Simulation summary

r²SCAN gives MgZnGa6 (P4/mmm) a density of states within about 0.4 eV of the Fermi energy of 0.343 states/eV per atom.

HSE06 predicts that a neutral Sn vacancy defect (12-fold site) in Sr3In8Sn3 (C2/m) (28-atom supercell) has a density of states within about 0.4 eV of the Fermi energy of 0.343 states/eV per atom.

PBEsol predicts that ZrTiZnSi (F222) has a density of states within about 0.4 eV of the Fermi energy of 0.686 states/eV per atom.

rMS-RPBEl gives Fe2Pt2Cu3Ni3 (Pm) a density of states within about 0.4 eV of the Fermi energy of 0.874 states/eV per atom, a spin polarisation in the vicinity of the Fermi level of -46.13 % and a maximum atom-resolved spin moment of 2.915 Bohr magnetons.

LDA predicts that Au4In3Sb (Pmm2) has a density of states within about 0.4 eV of the Fermi energy of 0.357 states/eV per atom.

HSE06 gives Zr3ZnIn2 (P4/mmm) a density of states within about 0.4 eV of the Fermi energy of 0.518 states/eV per atom.

HSE06 gives a Sm atom occupying a Ce lattice site in CeMnNi4 (F-43m) (on 1 of 4 sublattice sites) (remark: doubtful) a density of states within about 0.4 eV of the Fermi energy of 0.502 states/eV per atom and a maximum atom-resolved spin moment of 5.530 Bohr magnetons.

HSE06 gives a Cd atom occupying a Sc lattice site (next to 2 In, 2 Mg and 8 Sc) in MgSc6In (P4/mmm) (on 1 of 24 sublattice sites) a density of states within about 0.4 eV of the Fermi energy of 1.012 states/eV per atom.

r²SCAN predicts that an Ag atom occupying a Cu lattice site in ScPd2Cu (P4/mmm) (on 1 of 8 sublattice sites) has a density of states within about 0.4 eV of the Fermi energy of 0.377 states/eV per atom.

PBEsol gives Al5As4Sb (C2/m) a density of states within about 0.4 eV of the Fermi energy of 0.345 states/eV per atom.

r²SCAN predicts that Ir8Pt (C2/m) has a density of states within about 0.4 eV of the Fermi energy of 0.957 states/eV per atom.

r²SCAN predicts that Mg substituting for Co in Heusler NbCo2Al (Fm-3m) (1 in 16) has a density of states within about 0.4 eV of the Fermi energy of 0.230 states/eV per atom, a spin polarisation in the vicinity of the Fermi level of 71.17 %, a total spin magnetic moment of the cell of 15 Bohr magnetons and a maximum atom-resolved spin moment of 1.292 Bohr magnetons.

optB88-vdW gives V3S4 (P63/m) a density of states within about 0.4 eV of the Fermi energy of 0.582 states/eV per atom.

PBEsol gives IrRh2Al8 (P1) a density of states within about 0.4 eV of the Fermi energy of 0.329 states/eV per atom.

LDA gives Ni substituting for W in D019 WIr3 (P63/mmc) (1 in 6) a density of states within about 0.4 eV of the Fermi energy of 0.703 states/eV per atom, a spin polarisation in the vicinity of the Fermi level of -5.03 %, a total spin magnetic moment of the cell of 0.943 Bohr magnetons and a maximum atom-resolved spin moment of 0.461 Bohr magnetons.

r²SCAN gives Ni2Cu2Al3 (I4mm) a density of states within about 0.4 eV of the Fermi energy of 0.337 states/eV per atom.

r²SCAN predicts that an As atom occupying a Sb lattice site in Ti2SbS (R3m) (on 1 of 16 sublattice sites) has a density of states within about 0.4 eV of the Fermi energy of 0.679 states/eV per atom.

PBEsol gives a Ru atom occupying a Fe lattice site in Fe2PtNi5 (Cmmm) (dopant: Ru, 12.5%) a density of states within about 0.4 eV of the Fermi energy of 0.991 states/eV per atom, a spin polarisation in the vicinity of the Fermi level of -51.48 %, a total spin magnetic moment of the cell of 36.09 Bohr magnetons and a maximum atom-resolved spin moment of 2.979 Bohr magnetons.

HSE06 predicts that TaTi3Mo2Pt2 (I4mm) has a density of states within about 0.4 eV of the Fermi energy of 0.453 states/eV per atom and an energy of mixing ΔE_mix (reference states: Ti2MoPt and Ta2MoPt, both in space group P4/mmm) of -24.78 meV atom⁻¹.

mBEEF predicts that Co2Al2Si (P-3m1) has a density of states within about 0.4 eV of the Fermi energy of 0.570 states/eV per atom.

LAK gives Nb14MoRh (P4/mmm) a density of states within about 0.4 eV of the Fermi energy of 1.013 states/eV per atom.

r2SCAN+SOC predicts that a neutral N vacancy in Ti2PdN (P63/mmc) (32-atom cell) has a density of states within about 0.4 eV of the Fermi energy of 0.756 states/eV per atom.

r2SCAN+SOC predicts that a Ga atom occupying an Au lattice site in V4AuC3 (P63/mmc) (dopant: Ga, 25%) has a density of states within about 0.4 eV of the Fermi energy of 0.518 states/eV per atom.

r2SCAN+D3(BJ) gives a Re atom occupying a Ta lattice site (14-fold site) in Ta2Se (P4/nmm) (on 1 of 16 sublattice sites) a density of states within about 0.4 eV of the Fermi energy of 0.577 states/eV per atom.

rVV10 predicts that an Au atom occupying a Pt lattice site in Pt2B (P63/mmc) (on 1 of 16 sublattice sites) has a density of states within about 0.4 eV of the Fermi energy of 0.486 states/eV per atom.

HSE06 gives a neutral C interstitial in PtAu3 (Pmm2) (32-atom cell) a density of states within about 0.4 eV of the Fermi energy of 0.292 states/eV per atom.

r2SCAN+rVV10 gives an As atom occupying a S lattice site (site 3 of 6) in Ge3Bi2S6 (Cm) (on 1 of 18 sublattice sites) a density of states within about 0.4 eV of the Fermi energy of 0.154 states/eV per atom.

MVS gives a Ga atom occupying a Mg lattice site in spinel Mg2VO4 (on 1 of 8 sublattice sites) a density of states within about 0.4 eV of the Fermi energy of 0.363 states/eV per atom, a spin polarisation in the vicinity of the Fermi level of 100 %, a total spin magnetic moment of the cell of 5.001 Bohr magnetons and a maximum atom-resolved spin moment of 1.277 Bohr magnetons.

LDA predicts that MgPd14In (P4/mmm) has a density of states within about 0.4 eV of the Fermi energy of 1.225 states/eV per atom.

mBEEF gives a neutral Ag antisite on the Sn site (site 5 of 5) in Au4AgCu2Sn5 (P3m1) (36-atom supercell) a density of states within about 0.4 eV of the Fermi energy of 0.360 states/eV per atom.

r²SCAN predicts that a Ti atom occupying a Cr lattice site in AlB2-type CrB2 (on 1 of 8 sublattice sites) has a density of states within about 0.4 eV of the Fermi energy of 0.335 states/eV per atom, a spin polarisation in the vicinity of the Fermi level of 56.20 %, a total spin magnetic moment of the cell of 13.88 Bohr magnetons and a maximum atom-resolved spin moment of 2.145 Bohr magnetons.

PBEsol predicts that a neutral Sr vacancy defect in SrAl (Cmcm) (32-atom supercell) has a density of states within about 0.4 eV of the Fermi energy of 0.735 states/eV per atom.